According to r2SCAN+U, NiGaBO4 (Cmcm) has an elastic constant C11 of 316 GPa, an elastic constant C12 of 82.3 GPa, an elastic constant C13 of 104 GPa, an elastic constant C22 of 380 GPa, an elastic constant C23 of 159 GPa and an elastic constant C33 of 477 GPa.